Computed values

Q: What does HSE06 give for interstitial oxygen near the interface between amorphous HfO₂ and the underlying amorphous In₃GaZn₂O₈ (5.8 Å into the amorphous In3GaZn2O8 from interface 2, bonded to 1 O at charge +2, bonded to 1 Ga + 2 In + 1 Zn at charge -2) (remark: one site in one model; includes a wider rearrangement of the stack; the defect moves or rebonds away from this site; not converged with the cell's size; this method missed its lab check)?
A: The ε(+2/0) − E_VBM, a-In₃GaZn₂O₈ is 1.12 eV, the E_CBM(a-In₃GaZn₂O₈) − ε(+2/0) is 1.14 eV, the ε(+2/0) − E_VBM, a-HfO₂ is 1.32 eV and the E_CBM(a-HfO₂) − ε(+2/0) is 4.24 eV.

Task: estimate the r²SCAN result for W on In's site with added H near the interface of amorphous Al2O3 on amorphous In3GaZn2O8 (2.5 Å into the amorphous In3GaZn2O8 from interface 1) (remark: one site in one model; a metastable level in HSE06; the glass itself may hold the carrier; includes a wider rearrangement of the stack; the same calculation in HSE06 missed its lab check).
Answer: ε(+3/+2) − E_VBM, a-In₃GaZn₂O₈ 1.02 eV